First-principles data

With r2SCAN + SOC, we obtain for MoPt₁₂Al₃ (P4/mmm) an anisotropy constant K of 0.17 MJ/m³ and a MAE of 0.26 meV per magnetic atom.

With r2SCAN + SOC, we obtain for Rh₂Pd₃Pt₃ (Immm) an anisotropy constant K of 0.56 MJ/m³, a MAE of 0.21 meV per magnetic atom, an anisotropy field Ba of 3.2 T, a magnetic hardness parameter of 1.88 and a theoretical limit of the magnetic energy product (BH)_max of 39 kJ/m³.

With r2SCAN, we obtain for ScGa (Cmcm) a magnetic ordering (Curie) temperature of 34 K.

In experiments on Fe2TeO6 (P42/mnm), the Néel temperature is 201 K (trirutile). Calculations on trirutile iron tellurate with r2SCAN yield a Néel temperature of 228 K, a mean-field estimate of the ordering temperature of 368 K, a Curie–Weiss temperature of -517 K, a magnon bandwidth of 46 meV and a spin-wave velocity along the fastest direction of 11 km s⁻¹.

Calculations on SrCeN₂ (R3̄m) with GW (G0W0@r2SCAN) yield a computed direct band gap of 1.87 eV, a computed electronic band gap Eg with SOC included of 1.77 eV and a computed Eg^dir (with SOC) of 1.77 eV.

Calculations on the 193Ir nuclear gamma resonance (NGR) spectrum of Co₃Ni₂Ir₂ (C2/m) with r2SCAN yield a QS(Ir) of -0.67 mm/s, a Vzz at the Ir nucleus of -4.32 ×10²¹ V/m² and a quadrupole asymmetry parameter for iridium of 0.04.

Calculations on ScZrVNi₃ (R3m) with r2SCAN + SOC yield an anisotropy constant K of 0.47 MJ/m³, a MAE of 0.25 meV per magnetic atom, an anisotropy field Ba of 5.6 T, a magnetic hardness parameter of 3.62 and a theoretical limit of the magnetic energy product (BH)_max of 9 kJ/m³.

Calculations on I41md NbP(001) on Cmce Bi2TeO6(010) with r2SCAN+rVV10 yield an interface dipole of -0.10 eV.

Calculations on Bi₂Se₃/GeI₂ bilayer with r2SCAN+rVV10 with HSE06 band edges (remark: this method failed a lab check: barrier for holes) yield a valence band offset ΔEv (positive if lower in Bi₂Se₃) of -0.001 eV.

With r2SCAN, we obtain for Ca2Ru3Ir2B4 (Fmmm) a Vzz at the Ir nucleus of 23.1 ×10²¹ V/m² and a quadrupole asymmetry parameter for iridium of 0.31.

Calculations on Mg₃Au₂In₃ (P6̄2m) with r2SCAN yield an Au NQCC (absolute value) of 148 MHz and a highest NQR transition frequency for Au of 74.0 MHz.

With r2SCAN+rVV10, we obtain for Fr2LiAmCl6 (Fm-3m) a magnetic moment of 0.6 Bohr magnetons per atom.

Calculations on Bi vacancy in Bi2Mo3O12 (P21/c) (site 4e at 0.09 0.13 0.42) with HSE06 (remark: further charges may be stable) yield a (3+/2+) level relative to the valence band maximum of 0.10 eV and a (3+/2+) level's depth below the conduction band minimum of 3.58 eV.

With r2SCAN + SOC, we obtain for BaCaGe (Pnma) (remark: The undoped crystal's own electrons and holes change the coefficient by 10 μV/K or more up to 10¹⁹ per cm³ at 600 K and up to 10²⁰ at 900 K, and the second set's often at heavier doping and lower temperature too. Those values, of which some even have their sign reversed, hang on the gap, and on giving electrons and holes the same relaxation time. r2SCAN usually makes a gap too narrow. HSE06 gives these bands a gap of 0.68 eV) a Sa (undoped, 600 K) of -69 μV/K and a Sa (undoped, 900 K) of -74 μV/K.

Calculations on K₂EuCuCl₆ (P1̄) with r2SCAN+U+rVV10 yield an electronic DOS at the Fermi energy of 0.41 per eV per atom.

With r2SCAN, we obtain for Ni₇Pt₅ (C2/m) a mean Bader atomic volume of nickel of 10.4 Å3 and a mean Bader atomic volume of platinum of 16.2 Å3.